Calculated properties

Crystal  Space group  Method  Mean electron effective mass [electron masses]
rhombohedral gallium aluminum sulfide GaAlS₃  R32  LDA  0.44